DFT results

crystal	space group	case	functional	remark	result	lab value
Ni3Mg2As	P63/mmc, no. 194	Ag-for-Mg substitution, 1 in 12	DFT-r2SCAN	-	near-Fermi-level density of states (DOS, window half-width ≈ 0.4 eV) 0.500 states/eV per atom	-
CuV3	Pm-3n, no. 223	neutral vanadium-on-Cu antisite defect, 32-atom cell	DFT-PBEsol	-	mean outward displacement of first-shell atoms from the defect site -0.004 Å; largest host-atom relaxation distance 0.016 Å	-
CuSc2Y(110) surface	Cmcm, no. 63	4.2 Å film	DFT-r2SCAN	-	E_vac − E_F 3.01 eV	-
HgSb2	P-3m1, no. 164	neutral N at an interstitial site, 27-atom cell	BEEF-vdW	-	near-Fermi-level density of states (DOS, window half-width ≈ 0.4 eV) 0.311 states/eV per atom	-
Al2ScSi2(0001) surface	P-3m1, no. 164	12.3 Å film	DFT (LDA)	doubtful: it includes the strain energy of another functional's geometry	surface energy 1.12 J m-2	-
ordered Ba0.5Sr1.5Zn	P4mm, no. 99	K-for-Sr substitution (13-fold site), 1 in 12	DFT-PBEsol	-	near-Fermi-level density of states (DOS, window half-width ≈ 0.4 eV) 0.916 states/eV per atom	-
ZnFe8	I4/mmm, no. 139	neutral B at an interstitial site, 27-atom cell, Zn-rich	DFT-r2SCAN	-	energy of formation 0.99 eV	-
CoRuTiGe(110) surface	F-43m, no. 216	8.4 Å film	WC	doubtful: it includes the strain energy of another functional's geometry	surface energy 1.82 J m-2	-
Cs4TeHI	I4mm	(100) surface, 8.5 Å film	HSEsol	-	calculated minimum vertical band gap 1.379 eV	-
Ga2PAs	Pca21	(110) surface, 9.6 Å film	DFT-PBEsol	-	ionisation energy 4.84 eV	-
Co2RhLa6	P-31m, no. 162	Y-for-La substitution, 1 in 18	DFT-HSE06	-	substitution energy 0.07 eV	-
Bi2NiF8	-	Sn-for-Bi substitution in a sheet, 1 in 6	DFT-PBEsol	not the ground state; doubtful	calculated widest DOS gap near the Fermi level E_F 1.073 eV	-
Mg2CdZn3Te6	P1	In substituting for Mg (site 2 of 2), 1 in 4	DFT-HSE06	doubtful	net spin magnetic moment per cell 0.000 μ_B; largest single-site spin moment (m_max) 0.000 μ_B	-
TiSiO4	P-421m	(100) surface, 10.9 Å film	TM	doubtful: it includes the strain energy of another functional's geometry	surface energy 1.09 J m-2	-
AlFeMn(100) surface	P4/nmm, no. 129	7.0 Å film	rev-vdW-DF2	-	E_vac − E_F 4.03 eV	-
Ni5As2	C2/c, no. 15	-	r2SCAN+rVV10	-	near-Fermi-level density of states (DOS, window half-width ≈ 0.4 eV) 0.621 states/eV per atom	-
alpha-YC2(001) surface	-	15.4 Å film	DFT-r2SCAN	-	surface energy 1.17 J m-2	-
TiHfY4Ca2P8	C2/m, no. 12	-	DFT-HSE06	doubtful: it includes the strain energy of another functional's geometry	ΔE_f -1.48 eV atom⁻¹	-
Sb2AsS2	C2/m, no. 12	C-for-As substitution, 1 in 6	r2SCAN+D3(BJ)-ATM	-	calculated widest DOS gap near the Fermi level E_F 0.291 eV; calculated HOMO-LUMO energy gap ΔE_HL 0.000 eV	-
ZnGaInO4	R3m, no. 160	-	M06-SX	-	calculated widest DOS gap near the Fermi level E_F 3.355 eV; calculated HOMO-LUMO energy gap ΔE_HL 3.355 eV	ZnGaInO4 (phase not stated): band gap = 3.4 eV
Ba2IrO4	I4/mmm	(100) surface, 4.0 Å film	DFT-PBEsol	-	surface energy 0.80 J m-2	-
BaO6Br2(110) surface	C2/c, no. 15	12.3 Å film	r2SCAN+rVV10	-	ionisation energy 6.78 eV	-
Cu2Ag3Co(100) surface	C2/m, no. 12	8.2 Å film	DFT-PBEsol	-	surface energy 1.40 J m-2	-
HfTi3P2	I4mm	-	SCAN+rVV10	doubtful: it includes the strain energy of another functional's geometry	ΔE_f -1.17 eV atom⁻¹	-
Ag7Au	Fm-3m, no. 225	neutral O at an interstitial site, 32-atom cell, Au-rich	mBEEF	doubtful: it includes the strain energy of another functional's geometry	energy of formation 0.79 eV	-
Al8Pt2RhCo3	Cm, no. 8	-	DFT (LDA)	doubtful: it includes the strain energy of another functional's geometry	Co2PtAl4–Rh2PtAl4 mixing energy (R-3m endmembers as reference) 5.033 meV atom⁻¹	-
Rb3OI	P63/mmc, no. 194	S-for-I substitution, 1 in 6	DD-RSH-CAM	doubtful: the k-mesh, or the interpolation on it, may be too coarse	calculated HOMO-LUMO energy gap ΔE_HL 2.545 eV	-
TaW3S2Se6	P3m1	As substituting for S (site 2 of 2), 1 in 6	rev-vdW-DF2	-	near-Fermi-level density of states (DOS, window half-width ≈ 0.4 eV) 0.330 states/eV per atom	-
AlIn2AsSb2(100) surface	I-4m2, no. 119	8.8 Å film	DFT-PBEsol	-	surface energy 0.52 J m-2	-
BiInAu2Sn	P3m1, no. 156	-	DFT-PBEsol	-	ΔE_f -0.01 eV atom⁻¹	-
BiNbO4	C2/c	(010) surface, 16.8 Å film	r2SCAN+D3(BJ)-ATM	-	surface energy 1.04 J m-2	-
Rh8CoNi	P2/m	-	PET-OMat-S (machine-learned potential)	-	shear sound speed (polycrystalline) 3.377 km/s; elastic-constant Debye temperature T_D 468.5 K	-